Calculated properties

Within hybrid DFT (HSE06), potassium hexahydridosilicate (Fm-3m) is found to have a calculated smallest direct gap of 3.520 eV.
CsAu3Te2 (P-3m1) was studied in DFT (PBEsol), where its calculated smallest direct gap equals 1.927 eV.
rock-salt ZnO (Fm-3m) was studied in DFT (r2SCAN), where its calculated smallest direct gap equals 3.005 eV. Experiment gives ZnO (wurtzite, P63mc) a band gap of 3.35 eV (300 K, direct).
Within r2SCAN0, gamma-CsPbI3 (Pnma) (-1.6% uniaxial strain along [100]) is found to have a calculated smallest direct gap of 4.170 eV.
Within hybrid DFT (HSE06), Bi2As2STe5 (R3m) is found to have a calculated smallest direct gap of 0.728 eV and a directionally averaged hole effective mass (harmonic mean) of 0.339 m₀.
Within hybrid DFT (HSE06), RbKNaBi (F-43m) is found to have a calculated smallest direct gap of 0.547 eV and a directionally averaged hole effective mass (harmonic mean) of 0.179 m₀.
AlB4N5 (I-4) (+4.5% biaxial strain in the (001) plane) was studied in rSCAN, where its calculated smallest direct gap equals 5.785 eV.
Within evGW0@r2SCAN, Nb2Ru3Sn2 (R3m) is found to have a calculated smallest direct gap of 0.967 eV.